Compound  Symmetry  Case  Method  Remark  Result
Au2ZnSiS3Te  Cm  on the lattice of Au2CdSiS3Te  DFT-PBEsol  doubtful: the gap is so narrow that the bands may be inverted  electron effective mass 0.33 m₀
rhombohedral Sr2SeI2  R-3m  -  PBEsol+D3(BJ)  -  static relative permittivity 7.4
monoclinic Si2CO6  C2  -  GW (G0W0@PBEsol)  -  computed E_gap 9.17 eV
hexagonal VGa2  P6_222  -  AM05  doubtful: it includes the strain energy of another functional's geometry  ΔH_f -0.08 eV atom⁻¹
hexagonal Zr4SnC2Sb  P-6m2  pressure: 9 GPa  DFT (r2SCAN)  -  lattice constant a 3.343 Å; cell length c 14.10 Å; calculated density 7.657 g cm⁻³; average nearest-neighbor distance ⟨d_NN⟩ 2.467 Å; minimum first-shell coordination distance d_min of C 2.290 Å; maximum first-shell bond length around carbon 2.294 Å
tetragonal LaPt2Zn2  I4/mmm  -  N12  -  ΔH_f -0.75 eV atom⁻¹
trigonal HfVSn2S8  P3m1  biaxial ε_∥ = +1%, (0001) plane  r2SCAN+D3(BJ)  -  cell volume per atom 21.7 Å³ per atom
rhombohedral zinc aluminum selenide (ZnAl2Se4)  R-3m  biaxial ε_∥ = +3%, (0001) plane  MACE-MPA-0+D3(BJ) (machine-learned potential)  -  strain energy per atom 14.70 meV atom⁻¹; average in-plane stress (σ_xx + σ_yy)/2 (tensile > 0) 3.243 GPa
monoclinic K2AcBiSe4  P2/m  -  LAK  doubtful: it includes the strain energy of another functional's geometry  ΔH_f -1.45 eV atom⁻¹
cubic Rb2LiAsF6  Fm-3m  -  rVV10  -  cell volume per atom 14.8 Å³ per atom
Cu2MnZrS4  Fmm2  -  SevenNet-0+D3(BJ) (machine-learned potential)  -  cell volume per atom 19.4 Å³ per atom
tetragonal MgCd2Zn2O5  I-4m2  -  DFT-PBEsol  -  orientationally averaged effective hole mass (harmonic average) 0.293 m₀; Voigt–Reuss–Hill shear modulus 28.61 GPa; isotropic Young's modulus in the Voigt–Reuss–Hill (VRH) scheme 79.66 GPa; elastic tensor component C11 178.1 GPa; elastic tensor component C12 73.60 GPa
tetragonal FePtPdCu  I-4m2  -  DFT-PBEsol  -  net magnetic moment μ 0.96 Bohr magnetons per atom
thortveitite (scandium disilicate)  -  pressure: 7.5 GPa  DFT (r2SCAN)  -  electron effective mass 1.89 m₀
tetragonal Cs2CrClBr5  I4mm  -  AM05  -  net magnetic moment μ 0.25 Bohr magnetons per atom
monoclinic Ni2CuAuTe8  C2/m  -  PBEsol+DMFT  -  max. long-lived d moment (PM state) 0.107 Bohr magnetons; max. instantaneous d moment 1.015 Bohr magnetons; quasiparticle mass renormalisation 1.105